Calculated properties

* CaAlGe [P63/mmc]: isotropic Eliashberg theory in PBEsol isotropic Eliashberg Tc 0.0 K
* Lu2ZnS4 [Pnma]: r2SCAN, of the electrons alone, at long wavelengths real part of the refractive index 2.372, refractive index anisotropy (Δn) 0.016
* cotunnite-type tin(II) chloride [Pnma]: HSE06 hybrid DFT calculated min. direct gap 3.48 eV; vs observed: band gap = 3.9 eV
* MgSnP2 [Pmc21]: r2SCAN meta-GGA atomic volume 25.0 Å^3/atom